According to r²SCAN, tetragonal Pt2RhSc (#123) (uniaxial strain ε = +2% along [100]) (remark: without LO-TO splitting) has a highest Γ-point phonon frequency of 238 cm^-1.
At the PET-MAD-S 1.6 (machine-learned potential) level, trigonal BiMgRaH (#156) (remark: without LO-TO splitting) shows a highest Γ-point phonon frequency of 1047 cm^-1.
At the r²SCAN level, tetragonal Be2SSe (#115) (external pressure of 3 GPa) (remark: without LO-TO splitting) shows a highest Γ-point phonon frequency of 651 cm^-1.
At the LDA level, orthorhombic SiH3I (#36) (external pressure of 4 GPa) (remark: doubtful: it relaxed to a cell whose proportions differ from the given one's by over 8%; without LO-TO splitting) shows a highest Γ-point phonon frequency of 2198 cm^-1.
At the HSE03 level, tetragonal Ni5Co (#123) (remark: doubtful: this method may have relaxed the cell to another structure than the given one; without LO-TO splitting) shows a highest Γ-point phonon frequency of 293 cm^-1.
At the HSE03 level, tetragonal Ni2B (#140) (-2% (001) biaxial strain) (remark: without LO-TO splitting) shows a highest Γ-point phonon frequency of 491 cm^-1.
According to PBEsol, hexagonal Sn2AuIrMg4 (#187) (remark: without LO-TO splitting) has a highest Γ-point phonon frequency of 301 cm^-1.
According to CHGNet 0.3.0 (machine-learned potential), cubic RuNb3 (#225) (remark: without LO-TO splitting) has a highest Γ-point phonon frequency of 139 cm^-1.
According to BLYP+D3, trigonal InBaP (#156) (remark: without LO-TO splitting) has a highest Γ-point phonon frequency of 207 cm^-1.
According to PET-OMat-S (machine-learned potential), tetragonal HgPb4S3Se2 (#107) (remark: without LO-TO splitting) has a highest Γ-point phonon frequency of 183 cm^-1.
At the PBEsol level, tetragonal La4N3 (#139) (remark: without LO-TO splitting) shows a highest Γ-point phonon frequency of 339 cm^-1.
According to PET-MAD-S 1.6 (machine-learned potential), tetragonal RhZrHf2 (#123) (uniaxial strain ε = +1.6% along [110]) (remark: without LO-TO splitting) has a highest Γ-point phonon frequency of 154 cm^-1.
According to r²SCAN, monoclinic InK4I3Br2 (#12) (uniaxial strain ε = +3% along [010]) (remark: without LO-TO splitting) has a highest Γ-point phonon frequency of 126 cm^-1.
According to PBEsol, orthorhombic ZnInPt2 (#47) (remark: without LO-TO splitting) has a highest Γ-point phonon frequency of 199 cm^-1.
At the vdW-DF3-opt2 level, rhombohedral TeS2 (#166) (-1% (0001) biaxial strain) (remark: without LO-TO splitting) shows a highest Γ-point phonon frequency of 302 cm^-1.
According to SevenNet-0 (machine-learned potential), Co3Al2Si (P4/mmm) (remark: without LO-TO splitting) has a highest Γ-point phonon frequency of 363 cm^-1.